First-principles data

Within r²SCAN-D4//ωB97X-D3(BJ), the gas-phase dissociative ionization e⁻ + SeHMe → SeH⁺ + CH3 + 2 e⁻ (remark: not checked against measurements) is found to have a thermochemical reaction threshold ΔE(0 K) of 12.30 eV. Within r²SCAN-D4//ωB97X-D3(BJ), the gas-phase dissociative electron attachment e⁻ + RuMeCl3 → RuMeCl2⁻ + Cl (remark: not checked against measurements; a ground state's spin is unsure) is found to have a thermochemical reaction threshold ΔE(0 K) of 0.45 eV. Within r²SCAN-D4//ωB97X-D3(BJ), the gas-phase dissociative ionization e⁻ + VMe3 → VMe2⁺ (rearranged) + CH3 + 2 e⁻ (remark: not checked against measurements) is found to have a thermochemical reaction threshold ΔE(0 K) of 8.93 eV. Within PBE0-D3(BJ)//ωB97X-D3(BJ), the gas-phase dissociative electron attachment e⁻ + Si(SiCl3)Cl → SiCl⁻ + SiCl3 (remark: not checked against measurements) is found to have a thermochemical reaction threshold ΔE(0 K) of 1.18 eV. Within PBE0-D3(BJ)//ωB97X-D3(BJ), the gas-phase dissociative electron attachment e⁻ + SnMe2Br2 → SnMeBr2 + CH3⁻ (remark: not checked against measurements) is found to have a thermochemical reaction threshold ΔE(0 K) of 2.82 eV. the gas-phase ion-pair formation e⁻ + Ag(Me-amd) → Ag⁺ + Me-amd⁻ + e⁻ (Me-amd: N,N'-dimethylacetamidinato) was studied in PBE0-D3(BJ)//ωB97X-D3(BJ) (remark: not checked against measurements), where its thermochemical reaction threshold ΔE(0 K) equals 7.81 eV. Within ωB97M-V//ωB97X-D3(BJ), the formation of the Ru(PF3)3⁺/H⁻ ion pair in electron collisions with free RuH(PF3)3 molecules (remark: not checked against measurements) is found to have a thermochemical reaction threshold ΔE(0 K) of 9.33 eV. dissociative electron ionisation of an isolated LaOCl molecule into LaO⁺, atomic chlorine and 2 outgoing electrons was studied in PBE0-D3(BJ)//ωB97X-D3(BJ) (remark: not checked against measurements), where its thermochemical reaction threshold ΔE(0 K) equals 10.16 eV. the gas-phase dissociative ionization e⁻ + MoO2Cl(OH) → MoO2(OH)⁺ + Cl + 2 e⁻ was studied in ωB97M-V//ωB97X-D3(BJ) (remark: not checked against measurements), where its thermochemical reaction threshold ΔE(0 K) equals 13.23 eV. the gas-phase dissociative electron attachment e⁻ + RuOF4 → RuOF3 + F⁻ was studied in ωB97M-V//ωB97X-D3(BJ) (remark: not checked against measurements), where its thermochemical reaction threshold ΔE(0 K) equals -0.57 eV. Within ωB97M-V//ωB97X-D3(BJ), dissociative electron ionisation of an isolated SiCl2Br2 molecule into SiClBr2⁺, atomic chlorine and 2 outgoing electrons (remark: not checked against measurements) is found to have a thermochemical reaction threshold ΔE(0 K) of 12.22 eV. Within B2GP-PLYP-D3(BJ)//ωB97X-D3(BJ), the formation of the SiBrI2⁺/Cl⁻ ion pair in electron collisions with free SiClBrI2 molecules (remark: not checked against measurements) is found to have a thermochemical reaction threshold ΔE(0 K) of 8.05 eV.